Computed values

Q: What does r²SCAN+SOC give for a neutral Ca vacancy in CaIr2Si (I41/amd) (32-atom cell, from the pure elements) (remark: doubtful: it includes the strain energy of another functional's geometry)?
A: The formation energy is 4.3 eV.

Task: estimate the HSE result for ordered Cd$_{0.6}$Zn$_{0.4}$Se$_{0.2}$Te$_{0.8}$ (100) (I$\bar{4}$m2) (6.6 Å film).
Answer: surface energy 0.3 J/m²